{"formula": "amorphous InGaZnO4 cooled from the melt at 270 K/ps", "case": "Ga atom (bonded to 5 O; 3.07 Å from the defect) at interstitial H (charge +1; as a hydroxyl; nearest metals Ga at 2.4 Å, In at 2.6 Å, In at 2.8 Å, Zn at 2.9 Å and Ga at 3.1 Å)", "xc": "r2SCAN meta-GGA", "remark": "not checked against measurements; a learned potential made the glass; without the cell's charged background, about 0.2 eV higher per unit of positive charge; with the core hole its sign may differ", "initial-state Ga 1s core-level shift (CLS) from the mean Ga binding energy in the defect-free film [eV]": -0.37, "Ga 1s binding energy shift in the initial-state approximation, relative to the same atom without the defect [eV]": 0.10}
{"formula": "HCl* → Cl* + H* on Cl-precovered Mo(110) (5.3 Cl atoms/nm²)", "case": "1.12 nm² surface supercell", "xc": "harmonic transition-state theory on RPBE//rev-vdW-DF2", "remark": "the layer rearranges into a higher form than its reference, and a lower one may exist; the saddle is mainly another motion than the bond's breaking", "log10 of the backward rate constant in site⁻¹ s⁻¹ at 300 °C and unit coverages": -2.1}
{"formula": "NH-functionalized TiN(111) with all sites of the next N plane taken by NH", "case": "Mo(CO)6 adsorbed, 0.93 nm² surface unit cell", "xc": "transition-state theory on optB88-vdW//r2SCAN+rVV10", "remark": "not checked against measurements", "kB T² d ln k_des/dT for molecular desorption at 250 °C [eV]": 0.44, "log10 of the molecular desorption rate constant in s⁻¹ at 150 °C": 11.1, "log10 of the molecular desorption rate constant in s⁻¹ at 250 °C": 12.1, "log10 of the molecular desorption rate constant in s⁻¹ at 350 °C": 12.8}
{"formula": "substitutional Pb on the Sn site in freestanding 1T-SnS2 monolayer", "xc": "rev-vdW-DF2", "remark": "such values missed their lab check", "acceptor level (−1/0) above Ev [eV]": 1.40, "acceptor level (−1/0) below Ec [eV]": 0.09, "position of the 0/-1 defect transition level relative to E_vac [eV]": -5.55, "double acceptor level (−2/−1) above Ev [eV]": 2.02, "double acceptor level (−2/−1) below Ec [eV]": -0.53, "position of the -1/-2 defect transition level relative to E_vac [eV]": -4.93}
{"formula": "adsorbate cyclo[CH2CH2CH2CH2CH2CH2CHCH] on an IrAl(110) slab with Al and Ir both in the terminating layer", "xc": "r2SCAN+rVV10//rev-vdW-DF2", "remark": "the same calculation in rev-vdW-DF2 missed its lab check on binding energies", "ΔG of adsorption at 200 °C and a pressure of 10 Pa, harmonic adsorbate model [eV]": -0.45, "ΔG of adsorption at 300 °C and a pressure of 10 Pa, harmonic adsorbate model [eV]": -0.17, "ΔG of adsorption at 400 °C and a pressure of 10 Pa, harmonic adsorbate model [eV]": 0.11}
{"formula": "porous low-k organosilicate glass (SiCOH) with two methyl groups per three Si atoms (simulated as Si27C18O45H54)", "case": "one Cl2 molecule", "xc": "transition-state theory on r2SCAN on r2SCAN+rVV10 geometries", "remark": "not checked against measurements; the glass is a bond-switching model; may hold only below about 10^4 Pa; for the intact gas, which may also react with the glass; uncertain by an order of magnitude or more; a real film may be far more permeable; in some cells what the saddle joins is unconfirmed, or one of the path's saddles is unconfirmed, so the barrier may be too low, or the top is approximate, as no saddle converged, or a lower path may be missing, or the barrier is only a lower bound for its path", "5-cell median of log₁₀ permeability at 25 °C in the dilute limit, with permeability in mol·m/(m²·s·Pa)": -13.9}
{"formula": "Σ99 (557)[1-10] symmetric tilt grain boundary in diamond-cubic C", "xc": "DFT (PBEsol)", "remark": "not checked against measurements; a lower structure may exist", "work of separation (W_sep) [J/m2]": 7.43}
{"formula": "gaseous RhF5 in the saturated vapor over solid Rh4F20", "case": "2 formula units per primitive cell of the P21/c molecular crystal", "xc": "PBE0-D4//rev-vdW-DF2", "remark": "the same calculation in rev-vdW-DF2 missed its lab check on differences between like compounds; melting and decomposition are ignored; the crystal's vibrations may need more k-points; a free molecule has an imaginary mode; a free molecule's electronic state is unsure", "mole fraction at the temperature giving a vapor pressure of 1 Torr": 4.9e-11}
{"formula": "cubic BAs", "sg": "F-43m, no. 216", "case": "magnesium at an interstitial site, net charge +2 per defect, number density 1 x 10^20/cm^3, scattering by free charge carriers excluded", "xc": "HSE06 (partly with r2SCAN force constants) + T-matrix and Boltzmann transport", "remark": "the same calculation in r2SCAN missed its lab check on dopants that give free carriers; from a small supercell, whose images affect the defect strongly", "κ_lat at 300 K with defect-induced IFC changes alone (defect mass set to zero) [W/m·K]": 196}
{"formula": "gas-phase reaction Ti(OMe)4(PH3) → Ti(OMe)4 + PH3", "xc": "PBE0-D3(BJ)", "remark": "a ligand is only loosely held", "Ti-P bond length to the leaving ligand in the reactant [Å]": 3.742, "total WMBO to the leaving ligand": 0.03, "net charge on the dissociating ligand in the undissociated reactant from Bader analysis [e]": 0.01, "electronic dissociation energy to unrelaxed fragments [kJ/mol]": 17}
{"formula": "sinoite (Si2N2O)", "case": "iron substitutional on silicon, net charge -2, spin quantum number 2, approx. C1 local symmetry", "xc": "PBEsol on HSE06 geometries", "total net spin on iron atoms [electrons]": 3.42, "total net spin on nitrogen atoms [electrons]": 0.33, "total net spin on oxygen atoms [electrons]": 0.15, "total net spin on silicon atoms [electrons]": 0.10}
{"formula": "a-Si3N4 with 4.3 F/nm² and 4.3 NH/nm²", "case": "reaction N-H* + SiMe3(NMe2) → N-SiMe3* + HNMe2 (SiMe3(NMe2) = (dimethylamino)trimethylsilane), 1.16 nm² surface unit cell", "xc": "ωB97M-V//r2SCAN+rVV10", "remark": "not checked against measurements; its edge-sharing tetrahedra may be unusually reactive; one patch of a glass that a learned potential made; the slab has a lower form", "reaction energy from the separated reactants to the adsorbed products [eV]": -1.04, "ΔE_rxn (separated reactants → separated products) [eV]": -0.55, "energy cost of desorbing the volatile by-product [eV]": 0.49}
{"formula": "β-Ga2O3", "sg": "C2/m", "case": "Bi on Ga's site, charge +2, on the Ga site with 6 O at 1.94 to 2.07 Å, atom: O with 2 Ga at 1.89 to 2.01 Å and 1 Bi at 2.07 Å, 2.1 Å from the defect", "xc": "PBEsol ΔSCF on r2SCAN geometries", "remark": "such values missed their lab check", "O 1s binding energy shift with respect to the corresponding site in the pristine bulk [eV]": 1.22, "ΔEB(O 1s) relative to the perfect-crystal O site average [eV]": 1.00}
{"formula": "amorphous HfO2 surface with an OH density of 6.7 nm⁻²", "case": "reaction Ru(tmm)(CO)3 → Ru(tmm)(CO)2* + CO (Ru(tmm)(CO)3 = tricarbonyl(trimethylenemethane)ruthenium) at a full inhibitor layer of butylphosphonic acid (bound by BuPO3H2 + OH* → PC4H10O3* + H2O; 3.3 per nm²), less one molecule per cell,, 1.19 nm² surface unit cell", "xc": "HSE06-D3(BJ)//r2SCAN+rVV10", "remark": "not checked against measurements; one patch of a glass that a learned potential made", "reaction energy from the separated reactants to the adsorbed products [eV]": 0.85, "ΔE_rxn (separated reactants → separated products) [eV]": 0.96}
{"formula": "rhombohedral Bi2Te3", "sg": "R-3m, no. 166", "case": "boron at an interstitial site, atoms exchanged with reservoirs of the pure elements", "xc": "r2SCAN+rVV10 with HSE06 band edges", "remark": "a lower state may be missing; not checked against measurements", "formation energy with the Fermi level at midgap [eV]": 2.25, "thermodynamically stable charge state at EF = E_VBM + Eg/2 [e]": 3}
{"formula": "Sc2BC2", "sg": "I4/mmm", "case": "r2SCAN structure", "xc": "PBEsol + Boltzmann transport with a constant mean free path", "remark": "the same calculation in r2SCAN missed its lab check; a component's sign depends on the scattering that is assumed", "ordinary low-field Hall coefficient RH for B ∥ a at 295 K (negative for electrons) [×10⁻¹⁰ m³/C]": 0.417, "low-field ordinary Hall coefficient RH at 295 K for B ∥ c [×10⁻¹⁰ m³/C]": 1.87, "orientation-averaged normal Hall coefficient at 295 K (low field, negative for n-type conduction) [×10⁻¹⁰ m³/C]": 0.900}
{"formula": "V_O in a-In-Ga-Zn-O (In:Ga:Zn = 1:3:6)", "case": "Δμ = 0 relative to ½O2, EF = CBM, sample 7 with 154 atoms", "xc": "HISS", "remark": "a learned potential made the glass; not checked against measurements", "minimum formation energy among the sites for charge +2 [eV]": 3.90, "minimum formation energy among the sites for charge 0 [eV]": 2.71}
{"formula": "isolated neutral B–Cs diatomic system", "case": "zero of energy at infinitely separated atoms, lowest electronic state obtained", "xc": "scalar-relativistic ωB97M-V", "remark": "not checked against measurements", "pair potential V(r) at r = 1.2 Å [eV]": 30.59, "pair potential V(r) at r = 1.3 Å [eV]": 20.43, "pair potential V(r) at r = 1.4 Å [eV]": 13.70, "pair potential V(r) at r = 1.5 Å [eV]": 9.239, "pair potential V(r) at r = 1.6 Å [eV]": 6.248, "pair potential V(r) at r = 1.8 Å [eV]": 2.727}
{"formula": "one Ca atom on free-standing pristine monolayer 1H-WS2", "xc": "HSE06+rVV10 on r2SCAN+rVV10 geometries", "remark": "not checked against measurements; assumes that the spin changes freely", "permeation barrier across the sheet, referenced to the landing site [eV]": 7.23}
{"formula": "gaseous Hf(NMe2)(OH)", "case": "name: (dimethylamido)(hydroxo)hafnium", "xc": "ωB97X-D3(BJ)", "ZPE [eV]": 2.572}
{"formula": "the reaction CH2NH2* → CHNH2* + H* on Ni/Si-terminated NiSi(111)", "xc": "optB88-vdW//rev-vdW-DF2", "remark": "the same calculation in rev-vdW-DF2 missed its lab check", "activation barrier relative to the adsorbed reactant [eV]": 1.31}
{"formula": "H2O2-mediated oxidation of the silicon model compound Si(SiH3)2(OH)–H at the Si–H bond in aqueous solution", "case": "3 more waters included explicitly, 1 mol dm⁻³ etchant, oxidation proceeds stepwise", "xc": "ωB97M-V/SMD//B3LYP-D4", "remark": "this method missed its lab check; probably too high, as this functional overestimates saddles with a long O-O bond", "Gibbs energy of the second transition state relative to the separated reactants (H-O forms, Si-H breaks, O-O breaks and 2 H transfers, 25 °C) [kJ/mol]": 132.2}
{"formula": "anatase-phase TiO2 in which 1 Bi and 1 Ta replace Ti atoms in a cell of 8 formula units", "case": "energetically preferred among sampled configurations, mechanically free", "xc": "DFT (PBEsol)", "remark": "the same calculation in r2SCAN+rVV10 missed its lab check; these methods wrongly put other TiO2 phases below rutile", "energy with the rutile phase taken as zero [meV per formula unit]": -76.8}
{"formula": "gaseous (CH3)2CC(O)OH", "xc": "ωB97M-V//ωB97X-D3(BJ)", "remark": "not checked against measurements", "ionization energy (adiabatic, cation rearranged) [eV]": 7.08}